Calculated properties

formula & space group & case & theory & remark & result \\
\hline
Ir1 Si3 Y1 & I4mm & r2SCAN lattice parameters and atomic positions & PBEsol + Boltzmann transport with a constant mean free path & the same calculation in r2SCAN missed its lab check & apparent Hall density at T = 295 K based on the magnitude of the average R_H 7.68 ×10²² cm⁻³; 295 K Hall mobility per nm of MFP 0.402 cm² V⁻¹ s⁻¹ \\
substitutional Co on Al sites at the Σ3 (111)[1-10] STGB in CsCl-structured RuAl & - & boundary loaded with 1.62 solute atoms per nm² & DFT-LDA & - & magnetic moment at the Co solute site 1.17 Bohr magnetons \\
gas-phase dissociative electron attachment e⁻ + Ni(MeCp)(OH) → Ni(MeCp) + OH⁻ & - & - & r2SCAN-D4//ωB97X-D3(BJ) & not checked against measurements & thermodynamic threshold energy at 0 K 2.80 eV \\
reaction [Ga(H2O)6]³⁺ + C4H2O4²⁻ ⇌ [Ga(C4H2O4)(H2O)4]⁺ + 2 H2O in aqueous solution & - & ligand, in any protonation state: maleate & ωB97M-V/SMD//B3LYP-D4 with no outer waters & this method missed its lab check; the method's mean absolute error on like measurements is 8.1 log units & decadic logarithm of the complexation constant at 25 °C 21.5; standard-state reaction Gibbs free energy (25 °C) -122.6 kJ mol⁻¹ \\
bixbyite In2O3 & Ia-3 & N on O's site next to interstitial H, charge 0, C1 symmetry, local vibrational mode: the 4th highest of 4, mainly a stretch of In-N & r2SCAN meta-GGA & its lab check passed, but had no case like this; may lie within the host's longitudinal optical band & mode frequency (harmonic) 635 cm⁻¹ \\
the gas-phase ion-pair formation e⁻ + tBuBr → CH3CBrCH3⁺ + CH3⁻ + e⁻ & - & parent molecule: tert-butyl bromide & r2SCAN-D4//ωB97X-D3(BJ) & not checked against measurements & thermodynamic threshold energy at 0 K 10.65 eV \\
a-InGaZnO4 (cooling rate 3 K/ps) & - & In atom (neighbours O at 2.05, 2.08, 2.16, 2.19 and 2.29 Å; nearest metal In at 3.14 Å; 4.93 Å from the defect) at an O vacancy (charge +1; the missing O was bonded to 1 In, 1 Ga and 2 Zn; nearest metals Ga at 1.8 Å, Zn at 1.9 Å, In at 2.5 Å, Zn at 2.8 Å and Ga at 3.6 Å) & LAK on r2SCAN geometries & not checked against measurements; a learned potential made the glass; it may ionize in a larger cell; the isotropic part lacks core polarization; this form is never the stable one in HSE06 & a_iso(¹¹⁵In) 162 MHz; smallest-magnitude eigenvalue of the In-115 hyperfine matrix 159 MHz; ¹¹⁵In A-tensor principal value (middle by absolute value) 159 MHz; ¹¹⁵In hyperfine coupling tensor principal component (largest in magnitude) 169 MHz \\
bare (110)-oriented tungsten surface & - & Cl atom (bonded to Mo, and to 3 W of the surface; one of 2 alike) of intact adsorbed MoCl5, 0.88 nm⁻² coverage & r2SCAN on r2SCAN+rVV10 geometries & may be in another magnetic state; at best metastable, as a reacted form is lower & Cl Bader charge (ground state) -0.61 e; Cl Bader charge (core-hole state, incl. hole charge) -0.10 e; number of electrons gained by the adsorbate on core-hole formation from Bader analysis, which overestimates the charge transfer 0.63 \\